Computed values

Q: What does DD-r2SCANH give for CuCrO2 in Cmcm (at 1.5 GPa)?
A: The theoretical bandgap energy is 2.90 eV.
Experiment gives CuCrO2 (R-3m) at ambient pressure a band gap of 3.2 eV.

Task: estimate the DFT-HSE06 result for monoclinic Zn2SnSeS3 in Cm.
Answer: theoretical bandgap energy 2.60 eV